cobalt monogermanide (#216); DFT (LDA); E<sub>form</sub>: 0.47 eV/atom
MgOS (#146); DFT-PBE; E<sub>form</sub>: -1.39 eV/atom
Ga<sub>2</sub>N<sub>7</sub>Sc<sub>5</sub> (#166); DFT-r2SCAN (remark: doubtful: it includes the strain energy of another functional's geometry); E<sub>form</sub>: -1.62 eV/atom
AsIn<sub>5</sub>Sb<sub>4</sub> (#160); PET-OMat-S (machine-learned potential); E<sub>form</sub>: -0.13 eV/atom
WAg (Cmmm); DFT-PBE; E<sub>form</sub>: 0.66 eV/atom
K2CuCl4 (P4/mmm); optB88-vdW (remark: not the ground state; doubtful: it includes the strain energy of another functional's geometry); E<sub>form</sub>: -1.67 eV/atom; vs observed: K2CuCl4 (phase not stated): formation enthalpy -1104 kJ/mol (single crystal, 298.15 K)
AlBP2 (P-3m1); DFT (LDA); E<sub>form</sub>: 0.03 eV/atom
Mg5Se4Te (I-4m2); DFT-PBEsol; E<sub>form</sub>: -1.12 eV/atom
cadmium ferrite (#141); DFT-PBE (remark: doubtful: it includes the strain energy of another functional's geometry); E<sub>form</sub>: -1.21 eV/atom; vs observed: CdFe2O4 (Fd-3m): formation enthalpy -1069.8 kJ/mol
Se<sub>4</sub>VZr (#123); DFT-PBE (remark: doubtful: it includes the strain energy of another functional's geometry); E<sub>form</sub>: -0.69 eV/atom
CuGaN<sub>2</sub>Rb (#115); DFT (LDA); E<sub>form</sub>: 0.04 eV/atom
C<sub>5</sub>GeSi<sub>4</sub> (#160); PET-OMat-S (machine-learned potential); E<sub>form</sub>: -0.13 eV/atom
Sn2CSi (P3m1); LAK (remark: doubtful: it includes the strain energy of another functional's geometry); E<sub>form</sub>: 0.74 eV/atom
S<sub>6</sub>SnTiZr, sheet; MACE-MPA-0 (machine-learned potential); E<sub>form</sub>: -1.00 eV/atom
MgPbSe<sub>2</sub> (#187); DFT-r2SCAN (remark: doubtful: it includes the strain energy of another functional's geometry); E<sub>form</sub>: -0.80 eV/atom
W2S3Se (P-6m2), P-6m2 order with 15% unlike pairs; DFT (LDA) (remark: doubtful: it includes the strain energy of another functional's geometry); E<sub>form</sub>: -0.91 eV/atom